## scandium monoselenide (ScSe) [P-6m2], S at the Se position (S$_\text{Se}$), 1 in 18
r2SCAN results
substitution energy E$_{sub}$: -0.4 eV

## Pd$_{3}$CoSi$_{4}$ [Pm], Ni at the Co position (Ni$_\text{Co}$), 1 in 4
OFR2 results
remark: doubtful: it includes the strain energy of another functional's geometry
substitution energy E$_{sub}$: 0.1 eV

## wurtzite cadmium monosulfide [P6$_{3}$mc], Zr at the Cd position (Zr$_\text{Cd}$), 1 in 18
LDA results
remark: doubtful: it includes the strain energy of another functional's geometry
substitution energy E$_{sub}$: 0.2 eV

## AgCuHgGeSe4 [I-4], Cd substituting for Hg, 1 in 4
r²SCAN+rVV10+SOC results
remark: doubtful: it includes the strain energy of another functional's geometry
substitution energy E$_{sub}$: -0.9 eV